Computed values

DFT-HSE06 gives the (Al_{Hf}–V_{O}) defect complex in monoclinic HfO2 (P21/c, no. 14) (O sublattice position coordinated by 3 Hf atoms, mean separation 2.08 Å, total spin magnetization 0 μB (charge state +1), 1 μB (charge state 0)) (remark: the host also self-traps holes; such values missed their lab check) an emission bandwidth at 0 K for hole capture by a center of charge 0 of 0.51 eV.

DD-r2SCAN gives Rh_{Si} in 3C-SiC (F-43m, no. 216) (total magnetization (μB): 1 for q = 0, 2 for q = -1) (remark: such values missed their lab check) an emission bandwidth at 0 K for hole capture by a center of charge -1 of 0.35 eV.